First-principles data

* Al1 Ga1 P1 Sb1 (space group #115): r²SCAN ΔHf -0.35 eV atom⁻¹
* lanthanum vanadate (space group #15), at the lattice parameters of LaNbO₄: r²SCAN calculated Eg (direct) 3.392 eV
* Ag2 Cd1 Ge1 S2 Se2 (space group #1): PBEsol+U calculated VBM–CBM gap 0.42 eV
* O8 Sr3 Ta1 V1 (space group #160): r²SCAN lowest zone-center optical phonon frequency (negative if imaginary) -132.6 1/cm, relative permittivity εr (electronic contribution, averaged over directions) 3.457, orientationally averaged refractive index in the long-wavelength limit 1.859, birefringence (ne − no) 0.027